DFT results

[DFT (PBEsol)] Cu (space group Fm-3m, no. 225), ordered alloy formed by replacing 1 out of every 16 Cu atoms with Ti, charge-neutral Cu15Ti supercell (Im-3m) under uniaxial tensile stress along [110]: tensile Cauchy stress σ at a strain of 1% = 1.32 GPa, tensile Cauchy stress σ at a strain of 2.5% = 2.87 GPa, tensile Cauchy stress σ at a strain of 5% = 4.49 GPa, tensile Cauchy stress σ at a strain of 6.2% = 4.72 GPa, tensile Cauchy stress σ at a strain of 7% = 4.78 GPa, tensile Cauchy stress σ at a strain of 7.5% = 4.77 GPa
[HSE06 on r²SCAN geometries] a-GaZnO (Ga:Zn = 1:1), Zn atom (bonded to 4 O at 1.87 to 2.28 Å), pristine, quenched model 4 (remark: such values missed their lab check; a learned potential made the glass): C_Q(⁶⁷Zn) = 37.9 MHz
[r²SCAN-D4/SMD//B3LYP-D4] Ge-O bond breaking by H2O in the water-solvated Ge(OH)3-OGe(OH)3 cluster model of GeO2, 4 additional explicit water molecules, pure water, associative mechanism (remark: this method missed its lab check): ΔG(separated reactants → reactant complex) at 25 °C = -1.3 kJ/mol, ΔG of the first intermediate (adduct) vs. separated reactants at 25 °C = 14.9 kJ/mol, Gibbs free energy of the second intermediate (adduct) relative to the separated reactants at 25 °C = 32.0 kJ/mol, free energy of adduct intermediate IM3 with respect to the isolated reactants at 25 °C = 21.3 kJ/mol, Gibbs free energy change from the separated reactants to the product complex at 25 °C = -1.7 kJ/mol
[DD-RSH-CAM] ordered Ga0.875Al0.125As (space group F-43m, no. 216), Si dopant on an Al site (SiAl), atomically ordered alloy (remark: spin-orbit coupling matters here, and is left out; a less sure level; may be too deep; this method missed its lab check): (+/0) CTL above the VBM = 1.70 eV, (+/0) CTL below the CBM = 0.01 eV
[rev-vdW-DF2] AlMe2(OiPr) adsorbed on bare θ-TaN(0001), ending in Ta, coverage 1.12 per nm², reacted: split into AlC5H12O (on Ta) and H (on Ta), 1 C-H bond opened (remark: the same calculation in r2SCAN+rVV10 missed its lab check; counts from the monomer, though the vapour can be largely dimers; the surface is metastable, as it has a lower form; other products may be lower): reactive adsorption energy from the gas (negative if exothermic) = -4.80 eV
[r2SCAN meta-GGA] zincblende InP (space group F-43m, no. 216), complex of a N dopant on a P site and a Mg dopant on an In site (NP–MgIn), charge -1, C3v symmetry, local vibrational mode: the 3rd highest of 4, in a phonon gap: kinetic energy distribution (KED) fraction for the 2nd most contributing of 3 In atoms located 2.23 Å from the defect N = 0.04, fractional contribution to the mode's kinetic energy from the 3rd largest contributor of 3 indium atoms 2.23 Å from the defect's nitrogen = 0.04, vibration angle of the defect's Mg atom from a ⟨111⟩ direction = 5 °
[RPBE] S substituting for Al at the Σ5 (310)[001] symmetric tilt grain boundary in θ-CuAl2, segregant areal density 1.1 nm^-2 (remark: not checked against measurements; may include another fault beside the boundary): lowest segregation energy relative to the same kind of site in bulk CuAl2 (negative if bound) = -0.96 eV
[rev-vdW-DF2 with HSE06 band edges] Al7BN8 (space group Cm, no. 8), Ta in an interstitial position (Ta(i)), ordered structure, atoms exchanged with the bulk elements (remark: a lower state may be missing; the guest may have taken a host atom's site; an unsure finite-size correction; not checked against measurements): ΔHf (EF = E_VBM + Eg/2) = 3.95 eV, preferred defect charge q with the electron chemical potential at mid-gap = 3 e
[ωB97M-V//r²SCAN+rVV10] CO on hydroxylated MgO(111) with a bridging-OH density of 13.1 per nm², molecular adsorption, coverage 1.09 nm⁻² (remark: not checked against measurements): energy of adsorption, negative when adsorption is favorable = -0.12 eV
[r2SCAN meta-GGA] In2O3 with an amorphous structure, In atom (bonded to 6 O; 3.47 Å from the defect) at an O vacancy holding one H (charge +1; as H on metal; the missing O was bonded to 4 In; nearest metals In at 2.0 Å, In at 2.1 Å, In at 2.2 Å, In at 2.9 Å and In at 3.5 Å) (remark: such values missed their lab check, which had only other elements; a learned potential made the glass): C_Q (e²qQ/h) of ¹¹⁵In = 316 MHz, quadrupole asymmetry parameter η = 0.12
[optB88-vdW//rev-vdW-DF2] decomposition of adsorbed Rh(hfac)(CO)2 to adsorbed Rh(CO)2 and adsorbed hexafluoroacetylacetonate on Rh(100), hfac: hexafluoroacetylacetonate (remark: this method puts whole depositions too far uphill): ΔE of reaction with adsorbates at infinite separation = 0.10 eV
[r2SCAN meta-GGA] an extra C atom in amorphous Ta75Si25, in one cell, at the most stable site, with nearby atoms Ta 2.15, Ta 2.16, Ta 2.16, Ta 2.18, Ta 2.23, Ta 2.30 Å away (remark: a learned potential made the glass): lowest of the three C vibrational frequencies with host atoms fixed = 548 1/cm, median of the three carbon vibration frequencies in the frozen-host approximation = 627 1/cm, highest of the three C vibrational frequencies with host atoms fixed = 673 1/cm
[HSE06-D3(BJ)//r²SCAN+rVV10] aminated monoclinic HfO2(001), with 3.8 bridging NH2 and 3.8 bridging OH per nm², reaction N-H* + SiH3(NiPr2) → N-SiH3* + HNiPr2 (first ligand exchange), cell area 1.06 nm² (remark: r2SCAN+rVV10 missed its lab check on barriers; the path ends above the lowest product, and the step's own rise may be far lower): overall barrier Eb (biggest climb from any state to a downstream state, up to and including desorption) = 1.42 eV
[r²SCAN+rVV10] Si(100)-(2×1):F with one F on each dimer atom, etch step (*Ge)2(*GeF)SiF + F(g) → (*Ge)(*GeF)SiF2 + *Ge• (F• breaking the Si-Ge back bond, from the Si side; Ge in place of three of the site's Si neighbours), 1.18 nm² supercell (remark: its electronic state is in doubt): new Si–F bond length in the product = 1.59 Å
[r2SCAN meta-GGA] Ta substituted on the Sc site at the Al3Sc (L1₂) Σ3 (112)[1-10] symmetric tilt boundary, segregant areal density 0.61 nm^-2: minimum Ta-Al internuclear distance = 2.72 Å, Bader charge of the Ta solute = -1.12 e, normal expansion relative to the clean grain boundary = -0.03 Å
[rev-vdW-DF2] amorphous SiO2 with 4.1 OH/nm², band of the bend of OH bonded to Si (mixed with the Si-O stretch of OH bonded to Si; the lower in wavenumber of 2 such; one mode per cell) at the reacting site after the step O-H* + O-Hf(OH)3* → (O)2Hf(OH)2* + H2O (earlier: HfCl4 binds at O-H and loses Cl as HCl, then H2O replaces the grafted group's Cl with OH, releasing HCl (three times)), 1.5 nm² surface cell (remark: not checked against measurements; one small patch, and a learned potential made the glass; the product may have lower forms): integrated IR absorption intensity per cell, polarised along the surface normal = 3.7 km/mol
[rev-vdW-DF2 on r²SCAN+rVV10 geometries] amorphous-phase SrTiO3, reaction Sr-O + NH3 → Sr-NH2 + H-O of one molecule with one Sr-O bond, at one 2.79 Å bond picked as typical, with the attacked Sr bonded to 8 O, and the leaving O to 3 Ti and 2 Sr at angles of 75°, 83°, 88° and 161° to the bond (remark: the same calculation in r2SCAN+rVV10 missed its lab check on reaction energies; a learned potential made the glass; other bonds change too; the search is unsure in glasses with a metal; the attacked bond doesn't fully break): ΔrE relative to the infinitely separated molecule and glass, negative if exoergic = 1.37 eV
[r²SCAN with a full core hole] amorphous In-Ga-Zn-O (In:Ga:Zn = 4:1:1), O atom (neighbours Ga at 1.83 Å (which has 4 O), Zn at 1.95 Å (4 O), In at 2.08 Å (6 O); 1.52 Å from the defect) at an O vacancy (charge +2; the missing O was bonded to 2 In and 1 Ga; nearest metals Ga at 2.2 Å, In at 2.3 Å, In at 2.4 Å, Zn at 3.0 Å and In at 3.0 Å) (remark: such values missed their lab check; a learned potential made the glass; includes a lasting rearrangement of the glass): shift in the O K-edge absorption threshold with respect to the same atom without the defect = 0.24 eV, defect-induced shift of the same atom's O K-edge absorption centroid = 0.44 eV
[ωB97M-V/C-PCM//B3LYP-D4] the aqueous cleavage of the Si-O bond of Si(CH2CH2CF3)(CH3)2-OSiH3 (a cluster model of a silylated oxide or low-k film) by acid hydrolysis with H3O⁺, 3 further explicit waters, etchant at 1 mol/L, associative path (remark: this method missed its lab check; in ωB97M-V/SMD it lies below a neighboring minimum, so is no barrier from that side; probably too high, as the hydronium must stay beside the bond): ΔG(isolated reactants → transition state 2) for cleavage of the Si–O bond at 25 °C = 99.9 kJ/mol
[ωB97M-V//ωB97X-D3(BJ)] gaseous InMe2(iPr-amd), name: (N,N'-diisopropylacetamidinato)dimethylindium (remark: the ion is at best metastable): spatial extent (rms radius) of the excess-electron orbital in the anion at its rearranged geometry = 2.2 Å
[r2SCAN meta-GGA] Ru (space group P6_3/mmc, no. 194), Ti_Ru + H_i defect complex, 96-site supercell, pair separation 3.29 Å, 3 common host neighbors, H coordinated by 6 Ru: change in relaxation volume upon pair formation = -0.1 Å³, maximum host-atom displacement = 0.05 Å, partial charge on titanium from Bader analysis = 1.43 e, shortest titanium-ruthenium distance = 2.66 Å, displacement of Ti from the ideal lattice site = 0.00 Å, partial charge on hydrogen from Bader analysis = -0.20 e
[r²SCAN ΔSCF on r²SCAN+rVV10 geometries] pristine TiN (100) facet, surface Ti atom (bonded to 5 N, and to Ga of the adsorbate; 0.1 Å below the adsorbate-free surface's top heavy atom) beside the adsorbed product of the step GaEt3 → GaEt2* + Et*, surface concentration Γ = 0.86 nm⁻² (remark: its lab check passed, but had no case like this; its calibration, in a metal, may not carry over; the product may have lower forms): Ti 2p3/2 core-level binding energy relative to EF (calibrated against one experimental peak) = 454.63 eV
[LC-ωPBE-D3(BJ)/SMD//B3LYP-D4] the aqueous cleavage of the Si-Si bond of Si(SiH3)F2-SiH3 (a cluster model of silicon) by F⁻, no further explicit waters, etchant at 1 mol/L, associative path (remark: this method missed its lab check; rough, as its top isn't a saddle; with so few waters the barrier may be far off): Gibbs free energy of activation ΔG‡ at 25 °C for the greatest climb from the reactants or any previously reached minimum = 89.0 kJ/mol, log10(k_Eyring/s⁻¹) per bond at 25 °C with 1 mol/L etchant = -2.8
[ωB97M-V//ωB97X-D3(BJ)] gaseous Cr(CO)4(OH2), name: aquatetracarbonylchromium (remark: not checked against measurements; far from the other functionals; the double hybrid and the other functionals disagree; a ground state's spin is unsure): IE_ad = 6.49 eV